Q: What does r2SCAN give for Cs2RaP2O6 (R-3m)?
A: The NN P–O separation is 1.54 Å, the NN Ra–O separation is 2.73 Å and the NN Cs–O separation is 3.23 Å.

Task: estimate the r2SCAN result for KEu(SO4)2·H2O (P21/c).
Answer: mean Bader atomic volume of potassium 20.5 Å³, mean Bader atomic volume of europium 14.8 Å³, mean Bader atomic volume of hydrogen 2.0 Å³, mean Bader atomic volume of sulfur 3.4 Å³ and mean Bader atomic volume of oxygen 15.9 Å³